| formula | space group | theory | remark | PbCl2–SnCl2 mixing energy (P21/m endmembers as reference) [meV atom⁻¹] |
|---|---|---|---|---|
| Pb3SnCl8 | Cm | TM | doubtful: it includes the strain energy of another functional's geometry | 1.881 |